Relaxed structures from a DFT study of interstitial O near the interface of amorphous ZrO2 on amorphous Al2O3

They can include metastable forms and reference structures, such as a clean host or a free molecule. Learned potentials proposed many of the starting structures, and made any amorphous part.

A periodic cell (Al52O159Zr40, charge -2), relaxed in r2SCAN:
251
Lattice="11 0 0 0 11 0 0 0 23.5601" pbc="T T T"
O 0.699 4.493 0.125
Al 3.287 7.134 0.08
Zr 0.035 6.549 0.183
Zr 4.637 2.269 0.442
Zr 1.146 9.456 0.399
O 9.599 3.068 0.501
O 3.747 5.403 0.525
O 7.152 7.237 0.527
O 2.361 0.139 0.605
Zr 8.111 1.764 0.838
O 8.87 10.89 0.968
O 10.142 8.294 1.079
Zr 8.057 8.935 1.083
Zr 4.558 9.975 1.053
O 1.72 7.513 1.234
O 4.459 7.812 1.331
O 7.451 4.92 1.599
O 0.854 1.895 1.664
O 6.409 9.918 1.821
Zr 5.332 5.832 1.905
O 4.382 1.118 2.013
O 5.035 3.694 1.995
Zr 10.958 3.744 2.111
O 10.19 5.837 2.117
O 0.931 9.685 2.46
O 7.033 1.541 2.606
O 3.456 9.917 2.72
Zr 2.217 0.635 2.783
O 1.618 4.276 2.934
Zr 10.572 8.041 3.106
O 8.532 9.001 3.113
O 3.786 6.255 3.261
O 6.701 6.648 3.318
Zr 2.849 8.041 3.282
Zr 8.309 5.322 3.413
Zr 5.262 2.51 3.642
O 9.513 3.57 3.57
Zr 7.378 10.734 3.715
O 1.175 6.969 3.939
O 3.405 1.69 4.15
O 9.143 0.747 4.153
O 6.951 3.858 4.296
O 9.357 6.963 4.405
O 1.107 0.696 4.459
Zr 2.518 5.03 4.479
O 4.38 4.172 4.574
O 6.016 9.504 4.582
Zr 8.417 2.483 5.039
Zr 7.343 7.833 4.99
O 10.897 8.945 4.997
O 6.567 1.338 5.123
O 3.181 8.587 5.145
O 5.313 7.067 5.497
Zr 10.466 10.857 5.505
O 1.823 3.414 5.572
O 8.399 9.774 5.582
O 7.679 5.822 5.671
Zr 5.67 5.17 5.904
Zr 2.432 1.397 6.005
Zr 10.955 7.139 6.091
O 10.207 1.897 6.23
O 1.694 5.964 6.238
Zr 4.777 9.133 6.232
O 4.138 0.272 6.292
O 10.301 5.143 6.253
O 1.329 10.868 6.798
O 4.897 3.131 6.934
O 8.132 3.241 6.884
O 6.772 8.266 6.905
Zr 0.841 4.132 7.209
O 3.995 5.467 7.199
Zr 5.685 1.349 7.35
Zr 8.574 5.18 7.519
O 1.079 8.12 7.517
O 7.73 0.827 7.639
Zr 7.869 9.761 7.6
O 9.927 10.509 7.56
O 9.48 7.253 7.679
O 1.727 2.349 7.879
O 6.528 5.192 7.871
Zr 2.757 6.874 7.983
O 5.806 10.281 7.95
Zr 9.449 1.755 8.149
O 3.788 8.644 8.082
O 10.149 3.772 8.466
Zr 0.716 9.926 8.454
O 1.429 5.428 8.697
Zr 4.98 4.253 8.77
O 3.983 0.99 8.918
O 6.076 2.466 9.095
O 0.03 0.849 9.477
O 8.441 9.305 9.522
O 8.604 5.565 9.57
O 4.109 6.015 9.638
Zr 4.346 10.051 9.569
Zr 2.218 1.747 9.793
O 3.228 3.601 9.815
O 2.18 10.424 9.845
Zr 9.482 7.429 9.907
O 8.899 2.222 10.093
O 0.057 8.735 10.065
O 5.802 8.511 10.236
O 2.27 7.371 10.269
Zr 9.622 4.064 10.617
Zr 2.173 5.263 10.594
O 5.868 0.007 10.691
O 0.836 3.68 10.701
Zr 5.531 1.99 10.977
O 5.632 4.093 10.975
O 10.641 6.077 11.124
Zr 4.517 7.271 11.172
Zr 7.306 9.639 11.19
Zr 10.194 0.84 11.401
O 3.652 1.569 11.462
O 3.654 9.114 11.482
O 8.453 7.844 11.602
Zr 1.547 8.946 11.56
O 1.248 1.407 11.807
O 8.26 0.341 11.928
O 8.273 4.494 12.168
Al 6.538 4.815 12.234
O 6.187 6.559 12.248
O 10.135 2.696 12.271
O 3.231 5.938 12.283
O 10.931 10.102 12.305
Al 0.842 3.139 12.408
O 6.45 2.12 12.842
Al 2.712 1.206 12.93
Al 10.767 6.289 12.887
Al 7.567 7.363 13.128
O 1.127 7.464 13.056
O 0.653 4.772 13.232
O 6.976 9.112 13.18
O 2.093 10.459 13.425
Al 8.113 1.371 13.467
O 2.21 2.901 13.555
O 9.111 6.347 13.72
O 4.22 0.655 13.846
O 9.789 0.733 13.898
Al 2.727 6.624 13.854
O 6.603 4.62 14.019
Al 8.392 4.571 14.121
Al 0.292 10.674 14.063
O 3.556 8.203 14.166
Al 5.615 1.572 14.326
Al 3.57 10.024 14.44
O 8.631 2.839 14.452
O 7.011 0.509 14.677
O 4.371 5.887 14.699
Al 6.855 9.745 14.831
Al 1.514 4.077 14.852
O 6.771 7.313 14.915
O 0.844 1.2 15.079
Al 10.197 2.116 15.094
Al 4.919 7.552 15.2
Al 5.402 4.63 15.291
O 1.928 5.825 15.272
O 5.191 9.512 15.445
O 10.809 9.65 15.437
O 5.217 2.83 15.53
O 10.821 3.821 15.504
O 8.216 9.2 15.825
O 8.414 5.208 15.961
O 3.033 10.77 15.968
Al 8.188 7.326 16.081
Al 2.17 1.319 16.231
O 2.381 3.18 16.177
O 9.957 7.088 16.411
O 9.634 1.228 16.518
Al 10.219 5.18 16.609
Al 9.321 10.428 16.557
Al 0.028 8.465 16.731
O 4.305 7.394 16.861
Al 2.228 6.244 17.011
O 5.836 4.889 17.051
Al 4.331 10.297 17.179
Al 5.48 2.411 17.301
O 5.253 0.745 17.431
O 1.601 7.914 17.36
O 7.225 2.843 17.526
Al 7.621 4.647 17.488
O 0.686 5.496 17.547
O 7.337 7.179 17.666
Al 8.494 1.659 17.751
O 7.992 10.985 17.793
O 2.446 1.529 17.94
O 10.316 9.707 17.866
Al 2.512 3.369 17.971
Al 5.598 7.635 18.007
O 9.552 4.343 18.091
O 3.168 5.171 18.075
O 5.53 9.358 18.213
O 2.962 10.06 18.402
O 4.383 3.158 18.57
Al 4.883 4.975 18.63
Al 2.107 8.656 18.894
Al 6.891 10.23 18.898
O 1.132 3.532 19.137
Al 0.119 5.042 19.226
O 7.592 5.121 19.219
O 9.133 2.036 19.314
O 5.283 6.581 19.349
Al 8.005 6.953 19.433
Al 2.658 0.492 19.453
Al 10.638 10.368 19.515
O 9.739 6.815 19.64
O 7.692 8.85 19.679
O 0.835 0.614 19.756
Al 8.782 3.827 19.752
O 0.654 8.967 19.864
O 1.12 6.223 20.162
O 3.034 7.915 20.163
O 6.674 0.418 20.252
Al 0.963 2.291 20.392
O 5.313 4.433 20.438
O 2.723 1.995 20.463
Al 3.955 3.204 20.582
Al 10.99 7.522 20.616
Al 8.251 1.258 20.704
O 10.218 4.227 20.726
O 9.439 10.801 20.704
O 3.733 10.635 20.762
O 7.77 3.039 20.979
Al 2.688 6.3 21.004
O 7.246 6.958 21.13
Al 5.708 6.076 21.168
O 2.959 4.511 21.338
Al 5.266 0.283 21.445
Al 7.251 8.691 21.388
Al 3.95 8.873 21.382
O 5.046 2.219 21.592
O 5.654 9.358 21.679
Al 6.363 3.455 21.846
O 4.313 6.946 21.922
O 0.426 2.409 22.098
O 0.037 8.011 22.315
O 8.351 1.102 22.456
Al 10.321 3.847 22.54
O 6.388 5.074 22.574
O 1.943 6.331 22.648
O 8.372 9.253 22.587
Al 9.417 10.705 22.575
O 9.399 5.476 22.944
O 3.085 8.924 23.018
O 0.126 10.95 23.036
Al 2.472 4.54 23.115
O 5.125 0.356 23.23
O 2.746 2.764 23.439
Al 1.262 1.491 23.485
O 6.573 2.722 23.51
Al 7.741 5.67 23.557

A periodic cell (Al52O159Zr40), relaxed in r2SCAN:
251
Lattice="11 0 0 0 11 0 0 0 23.5601" pbc="T T T"
O 0.702 4.502 0.13
Al 3.284 7.122 0.065
Zr 0.016 6.553 0.151
Zr 4.624 2.249 0.415
Zr 1.113 9.459 0.376
O 9.61 3.083 0.51
O 3.725 5.396 0.535
O 7.082 7.24 0.513
O 2.312 0.142 0.561
Zr 8.124 1.774 0.805
Zr 4.487 9.968 1.023
O 10.1 8.277 1.05
Zr 8.04 8.908 1.073
O 1.66 7.537 1.264
O 4.381 7.759 1.394
O 8.603 10.919 1.385
O 7.442 4.965 1.587
O 0.859 1.927 1.661
O 6.309 9.807 1.77
Zr 5.35 5.78 1.871
O 4.326 1.071 1.987
O 5.003 3.659 1.991
Zr 0.013 3.788 2.141
O 10.208 5.845 2.11
O 0.781 9.791 2.393
O 6.945 1.596 2.54
O 3.342 9.86 2.681
Zr 2.107 0.586 2.763
O 1.627 4.319 3.054
Zr 10.657 8.034 3.056
O 8.504 8.926 3.119
Zr 2.969 7.915 3.22
Zr 8.313 5.331 3.382
O 3.929 6.134 3.353
O 6.656 6.674 3.366
Zr 7.398 10.779 3.464
Zr 5.191 2.377 3.575
O 9.505 3.577 3.555
O 1.26 7.013 3.91
O 3.325 1.589 4.13
O 9.113 0.683 4.155
O 6.953 3.865 4.188
O 9.413 6.944 4.389
O 1.012 0.725 4.473
O 6.068 9.534 4.474
Zr 2.627 5.005 4.608
O 4.409 3.95 4.681
Zr 7.471 7.929 4.865
Zr 8.4 2.447 4.982
O 10.943 8.946 4.958
O 6.555 1.352 5.051
O 3.444 8.42 5.096
Zr 10.429 10.812 5.524
O 1.776 3.399 5.62
O 7.562 5.935 5.656
O 8.5 9.638 5.659
Zr 5.935 4.633 5.923
Zr 2.362 1.411 5.98
Zr 10.902 7.149 6.071
O 1.603 5.968 6.218
Zr 4.77 9.399 6.169
O 4.173 0.369 6.306
O 10.031 1.906 6.263
O 10.221 5.173 6.304
O 4.21 6.089 6.331
O 7.777 3.457 6.658
O 6.519 8.26 6.657
O 1.32 10.862 6.79
O 5.023 3.122 7.066
Zr 0.786 4.153 7.247
O 3.657 5.11 7.3
Zr 5.769 1.332 7.497
Zr 8.518 5.245 7.528
O 1.045 8.108 7.511
O 9.342 7.332 7.643
Zr 7.835 9.64 7.586
O 9.941 10.454 7.595
O 7.79 0.772 7.66
O 1.615 2.331 7.907
O 6.421 5.284 7.904
Zr 2.752 6.949 7.908
O 3.732 8.76 8.002
O 5.845 10.273 7.973
Zr 9.551 1.613 8.248
O 10.023 3.721 8.418
Zr 0.752 9.909 8.48
O 1.356 5.508 8.671
O 4.012 0.999 8.915
Zr 5.048 4.235 8.937
O 6.168 2.447 9.217
O 0.03 0.78 9.524
O 8.406 9.285 9.515
O 8.603 5.583 9.563
O 4.128 6.069 9.581
Zr 4.32 10.037 9.583
O 3.192 3.659 9.741
Zr 2.237 1.775 9.802
Zr 9.48 7.447 9.927
O 2.198 10.454 9.865
O 8.933 2.173 10.125
O 0.053 8.742 10.073
O 2.283 7.428 10.206
O 5.794 8.515 10.209
Zr 2.132 5.325 10.543
Zr 9.609 4.059 10.619
O 0.831 3.698 10.669
O 5.838 10.985 10.717
O 5.585 4.087 11.04
Zr 5.6 1.942 11.1
O 10.645 6.072 11.119
Zr 4.524 7.274 11.168
Zr 7.296 9.637 11.205
Zr 10.187 0.857 11.473
O 3.68 1.647 11.464
O 3.663 9.118 11.489
O 8.467 7.854 11.614
Zr 1.552 8.96 11.587
O 1.275 1.434 11.79
O 8.229 0.35 11.953
O 8.255 4.47 12.144
O 3.215 5.963 12.241
O 6.198 6.566 12.239
O 10.163 2.735 12.28
Al 6.531 4.825 12.269
O 10.946 10.111 12.313
Al 0.872 3.171 12.395
Al 2.734 1.23 12.929
O 6.471 2.134 12.929
Al 10.773 6.288 12.888
O 1.128 7.474 13.038
Al 7.574 7.359 13.142
O 0.687 4.792 13.223
O 6.972 9.108 13.18
O 2.111 10.476 13.413
Al 8.114 1.362 13.52
O 2.221 2.908 13.561
O 9.113 6.324 13.705
O 4.249 0.652 13.823
Al 2.739 6.618 13.844
O 9.819 0.756 13.868
O 6.619 4.633 14.041
Al 8.404 4.567 14.145
Al 0.321 10.685 14.071
O 3.558 8.203 14.159
Al 5.621 1.551 14.399
Al 3.583 10.026 14.434
O 8.644 2.837 14.469
O 7.027 0.486 14.716
O 4.381 5.884 14.676
Al 6.858 9.717 14.845
Al 1.528 4.086 14.855
O 6.779 7.32 14.919
O 0.854 1.202 15.091
Al 10.219 2.127 15.103
Al 4.919 7.549 15.201
Al 5.405 4.633 15.305
O 1.942 5.832 15.268
O 5.19 9.506 15.446
O 10.813 9.641 15.402
O 10.83 3.833 15.497
O 5.214 2.838 15.554
O 8.225 9.184 15.83
O 8.421 5.211 15.971
O 3.053 10.789 15.956
Al 8.197 7.314 16.095
Al 2.185 1.33 16.235
O 2.388 3.19 16.181
O 9.973 7.081 16.39
O 9.629 1.221 16.507
Al 9.32 10.42 16.546
Al 10.231 5.186 16.613
Al 0.051 8.454 16.689
O 4.32 7.377 16.864
Al 2.245 6.244 17.008
O 5.843 4.891 17.064
Al 4.346 10.304 17.173
Al 5.486 2.422 17.323
O 1.621 7.916 17.338
O 5.271 0.752 17.417
O 7.233 2.846 17.534
Al 7.632 4.652 17.504
O 0.701 5.498 17.547
O 7.35 7.164 17.68
Al 8.494 1.652 17.751
O 10.339 9.691 17.82
O 8.013 10.971 17.811
O 2.46 1.537 17.944
Al 2.515 3.38 17.973
Al 5.61 7.635 18.012
O 9.561 4.359 18.105
O 3.177 5.177 18.087
O 5.543 9.36 18.207
O 2.975 10.066 18.391
O 4.386 3.162 18.589
Al 4.891 4.982 18.638
Al 2.131 8.653 18.873
Al 6.904 10.218 18.911
O 1.138 3.537 19.14
Al 0.123 5.043 19.223
O 7.593 5.108 19.246
O 9.114 2.048 19.323
Al 2.666 0.495 19.449
O 5.304 6.586 19.367
Al 10.678 10.367 19.426
Al 7.998 6.941 19.457
O 9.732 6.829 19.649
O 0.838 0.621 19.746
O 7.661 8.824 19.711
Al 8.789 3.828 19.771
O 0.675 8.975 19.836
O 1.115 6.228 20.163
O 3.043 7.909 20.156
O 6.68 0.413 20.271
Al 0.97 2.295 20.389
O 5.323 4.429 20.45
O 2.723 1.989 20.475
Al 3.953 3.204 20.574
Al 10.998 7.54 20.593
O 9.429 10.772 20.573
Al 8.241 1.269 20.712
O 10.228 4.234 20.737
O 3.731 10.624 20.759
O 7.808 3.034 21.047
Al 2.681 6.3 20.996
Al 5.699 6.073 21.18
O 7.258 6.934 21.183
O 2.96 4.517 21.335
Al 5.256 0.279 21.441
Al 7.232 8.672 21.419
Al 3.947 8.868 21.379
O 5.043 2.214 21.587
O 5.646 9.351 21.704
Al 6.353 3.457 21.841
O 4.305 6.945 21.935
O 0.416 2.4 22.093
O 0.039 8.057 22.295
Al 9.498 10.614 22.328
O 8.435 1 22.478
Al 10.316 3.843 22.545
O 6.346 5.062 22.602
O 1.932 6.345 22.648
O 8.384 9.273 22.601
O 9.388 5.493 22.94
O 3.09 8.915 23.032
Al 2.467 4.538 23.105
O 0.041 10.947 23.07
O 5.1 0.35 23.222
O 2.738 2.767 23.427
Al 1.252 1.52 23.482
O 6.567 2.698 23.493
Al 7.721 5.698 23.515

A periodic cell (Al52O159Zr40), relaxed in r2SCAN:
251
Lattice="11 0 0 0 11 0 0 0 23.5601" pbc="T T T"
O 0.692 4.506 0.13
Al 3.274 7.128 0.062
Zr 0.007 6.558 0.15
Zr 4.616 2.262 0.419
Zr 1.108 9.466 0.382
O 9.601 3.085 0.511
O 3.716 5.403 0.533
O 7.073 7.24 0.524
O 2.304 0.151 0.562
Zr 8.115 1.775 0.812
Zr 4.487 9.974 1.016
O 10.094 8.286 1.051
Zr 8.03 8.912 1.076
O 1.656 7.538 1.26
O 4.375 7.771 1.385
O 8.597 10.924 1.397
O 7.43 4.967 1.601
O 0.85 1.933 1.666
O 6.305 9.816 1.775
Zr 5.337 5.8 1.873
O 4.323 1.088 1.99
O 4.995 3.674 1.995
Zr 10.988 3.794 2.141
O 10.203 5.854 2.112
O 0.789 9.78 2.405
O 6.944 1.605 2.559
O 3.341 9.875 2.664
Zr 2.113 0.601 2.765
O 1.607 4.312 3.057
Zr 10.634 8.031 3.058
O 8.499 8.925 3.121
Zr 2.939 7.939 3.21
O 3.896 6.157 3.336
Zr 8.282 5.327 3.405
O 6.636 6.681 3.376
Zr 7.397 10.781 3.477
Zr 5.196 2.404 3.583
O 9.483 3.58 3.56
O 1.241 7.011 3.921
O 3.335 1.603 4.137
O 9.109 0.693 4.166
O 6.926 3.869 4.219
O 9.398 6.941 4.396
O 1.021 0.727 4.476
O 6.064 9.53 4.478
Zr 2.611 5.014 4.589
O 4.399 3.987 4.678
Zr 7.465 7.931 4.874
Zr 8.382 2.453 5.002
O 10.931 8.945 4.963
O 6.55 1.349 5.073
O 3.406 8.496 5.07
Zr 10.433 10.817 5.521
O 1.785 3.395 5.622
O 7.546 5.931 5.664
O 8.493 9.648 5.653
Zr 2.375 1.408 5.986
Zr 5.873 4.679 5.966
Zr 10.914 7.146 6.065
O 1.622 5.957 6.215
Zr 4.763 9.396 6.17
O 4.182 0.364 6.31
O 10.041 1.92 6.268
O 10.22 5.174 6.295
O 4.284 6.317 6.287
O 7.762 3.453 6.679
O 6.527 8.267 6.666
O 1.331 10.857 6.79
O 4.993 3.098 7.095
O 3.837 5.164 7.1
Zr 0.77 4.131 7.229
Zr 5.791 1.325 7.484
Zr 8.515 5.239 7.524
O 1.063 8.089 7.508
O 9.348 7.335 7.639
Zr 7.845 9.636 7.586
O 9.955 10.445 7.589
O 7.809 0.766 7.653
O 1.615 2.324 7.908
O 6.431 5.283 7.93
Zr 2.781 6.935 7.878
O 3.719 8.767 8.001
O 5.852 10.275 7.981
Zr 9.566 1.604 8.25
O 10.023 3.719 8.418
Zr 0.768 9.896 8.474
O 1.418 5.467 8.633
O 4.016 0.994 8.923
Zr 5.06 4.21 8.944
O 6.186 2.429 9.222
O 0.04 0.766 9.524
O 4.125 6.053 9.53
O 8.419 9.289 9.518
O 8.611 5.582 9.559
Zr 4.325 10.035 9.582
O 3.203 3.649 9.738
Zr 2.244 1.767 9.802
Zr 9.483 7.446 9.921
O 2.203 10.444 9.87
O 8.946 2.164 10.124
O 0.064 8.731 10.067
O 2.291 7.411 10.196
O 5.804 8.505 10.196
Zr 2.136 5.318 10.53
Zr 9.613 4.053 10.616
O 0.836 3.692 10.663
O 5.832 10.97 10.737
O 5.59 4.081 11.035
Zr 5.606 1.928 11.102
O 10.657 6.064 11.107
Zr 4.529 7.259 11.135
Zr 7.302 9.63 11.205
Zr 10.193 0.852 11.472
O 3.685 1.647 11.467
O 3.671 9.095 11.482
O 8.472 7.847 11.61
Zr 1.559 8.951 11.581
O 1.28 1.43 11.789
O 8.232 0.348 11.949
O 8.257 4.464 12.138
O 3.23 5.954 12.226
O 6.2 6.562 12.229
O 10.168 2.732 12.278
Al 6.534 4.821 12.266
O 10.952 10.103 12.31
Al 0.878 3.167 12.391
Al 2.739 1.227 12.93
O 6.474 2.132 12.929
Al 10.78 6.282 12.878
O 1.136 7.466 13.027
Al 7.576 7.352 13.138
O 0.693 4.788 13.217
O 6.982 9.103 13.179
O 2.116 10.472 13.411
Al 8.118 1.358 13.517
O 2.224 2.905 13.56
O 9.119 6.316 13.697
O 4.253 0.648 13.823
Al 2.75 6.611 13.833
O 9.823 0.751 13.865
O 6.623 4.631 14.037
Al 8.409 4.563 14.142
Al 0.324 10.68 14.069
O 3.558 8.2 14.16
Al 5.625 1.548 14.4
Al 3.586 10.022 14.434
O 8.647 2.833 14.466
O 7.031 0.482 14.715
O 4.386 5.881 14.67
Al 6.861 9.713 14.843
Al 1.53 4.085 14.852
O 6.782 7.316 14.916
O 0.856 1.199 15.089
Al 10.222 2.124 15.1
Al 4.92 7.547 15.197
Al 5.41 4.632 15.303
O 1.948 5.83 15.261
O 5.193 9.503 15.444
O 10.814 9.64 15.402
O 10.831 3.833 15.492
O 5.218 2.836 15.553
O 8.225 9.184 15.833
O 8.421 5.21 15.969
O 3.056 10.789 15.955
Al 8.197 7.315 16.096
Al 2.186 1.33 16.235
O 2.389 3.189 16.18
O 9.972 7.081 16.39
O 9.63 1.222 16.507
Al 9.32 10.421 16.546
Al 10.232 5.185 16.61
Al 0.05 8.454 16.689
O 4.32 7.374 16.86
Al 2.247 6.245 17.003
O 5.844 4.891 17.062
Al 4.344 10.307 17.175
Al 5.487 2.424 17.323
O 1.62 7.916 17.337
O 5.272 0.752 17.42
O 7.234 2.847 17.533
Al 7.633 4.652 17.503
O 0.702 5.497 17.542
O 7.347 7.166 17.68
Al 8.496 1.655 17.752
O 10.339 9.692 17.82
O 8.013 10.973 17.812
O 2.459 1.539 17.943
Al 2.514 3.381 17.972
Al 5.607 7.636 18.01
O 9.561 4.362 18.104
O 3.177 5.178 18.084
O 5.539 9.361 18.206
O 2.971 10.069 18.391
O 4.386 3.163 18.59
Al 4.891 4.983 18.637
Al 2.127 8.654 18.871
Al 6.899 10.223 18.909
O 1.136 3.538 19.139
Al 0.122 5.045 19.219
O 7.591 5.109 19.245
O 9.111 2.052 19.326
Al 2.663 0.498 19.449
O 5.301 6.588 19.365
Al 10.675 10.369 19.427
Al 7.993 6.945 19.458
O 9.726 6.834 19.647
O 0.835 0.624 19.746
O 7.655 8.829 19.711
Al 8.787 3.832 19.774
O 0.672 8.978 19.837
O 1.112 6.234 20.156
O 3.041 7.912 20.154
O 6.677 0.417 20.272
Al 0.967 2.299 20.39
O 2.72 1.993 20.476
O 5.321 4.433 20.451
Al 3.951 3.208 20.574
Al 10.993 7.543 20.591
O 9.427 10.776 20.576
Al 8.238 1.273 20.716
O 10.226 4.24 20.737
O 3.729 10.629 20.757
Al 2.676 6.304 20.993
O 7.808 3.038 21.054
Al 5.693 6.077 21.183
O 7.25 6.94 21.183
O 2.956 4.521 21.334
Al 5.253 0.286 21.443
Al 7.224 8.677 21.418
Al 3.941 8.874 21.378
O 5.04 2.22 21.587
O 5.64 9.357 21.712
Al 6.35 3.461 21.844
O 4.299 6.949 21.935
O 0.408 2.402 22.094
O 0.026 8.059 22.293
Al 9.492 10.615 22.33
O 8.427 1 22.484
Al 10.307 3.848 22.544
O 6.341 5.067 22.606
O 1.922 6.349 22.644
O 8.375 9.277 22.604
O 9.377 5.494 22.945
O 3.078 8.922 23.028
Al 2.457 4.544 23.104
O 0.031 10.949 23.078
O 5.096 0.362 23.223
O 2.729 2.774 23.428
Al 1.243 1.528 23.486
O 6.562 2.703 23.499
Al 7.713 5.696 23.529
